First-principles data

## GaTa3N (No. 63)
r2SCAN meta-GGA results
Ta 5d projected DOS at the Fermi level (states/eV per Ta atom): 0.54
Ga 4s projected DOS at the Fermi level (states/eV per Ga atom): 0.010
Ga 4p projected DOS at the Fermi level (states/eV per Ga atom): 0.10
N 2p projected DOS at the Fermi level (states/eV per N atom): 0.093

## ZnNi3Zr3 (No. 63)
r2SCAN meta-GGA results
Zr 4d projected DOS at the Fermi level (states/eV per Zr atom): 1.19
Ni 3d projected DOS at the Fermi level (states/eV per Ni atom): 0.60
Zn 3d projected DOS at the Fermi level (states/eV per Zn atom): 0.015

## RhZnGa2 (Cmcm)
r2SCAN meta-GGA results
average volume per atom: 15.0 A^3/atom

## InPd2Ba2 (No. 43)
r2SCAN meta-GGA results
reflectance (λ = 450 nm): 44 %
reflectance (λ = 550 nm): 47 %
reflectance (λ = 633 nm): 54 %
reflectance (λ = 650 nm): 56 %

## Cu3RhCa2 (No. 166)
r2SCAN meta-GGA results
ΔHf: -0.26 eV/atom

## CrBF5 (No. 15)
r2SCAN+U results
VB effective density of states at 300 K: 1e+21 per cm³
splitting between the top valence band and the next same-spin band: 0.00 eV

## CuNiNb2 (No. 123)
r2SCAN meta-GGA results
electronic density of states at the Fermi level N(EF): 0.76 per eV per atom

## HfRhCu2 (I4/mmm)
r2SCAN meta-GGA results
absorptive part of the interband relative permittivity at 3 eV: 25
absorptive part of the interband relative permittivity at 5 eV: 10

## CuC2O2N2H10Cl2 (No. 2)
HSE06 hybrid DFT results
theoretical Eg (direct): 3.54 eV

## TlNa2CsCl6 (No. 146)
r2SCAN+rVV10 results
ΔHf: -1.70 eV/atom

## Tl3POS3 (No. 173)
r2SCAN+rVV10 results
n(Tl 6s) per atom summed over filled states: 1.9
band center ε_6s − E_VBM of occupied Tl states: -3.75 eV
n(Tl 6p) per atom summed over filled states: 0.7
band center ε_6p − E_VBM of occupied Tl states: -2.47 eV
n(P 3p) per atom summed over filled states: 1.5
band center ε_3p − E_VBM of occupied P states: -5.00 eV

## CrRhIr (I4mm)
r2SCAN meta-GGA results
ρλ figure of merit along the worst transport axis: 16.3 ×10⁻¹⁶ Ω m²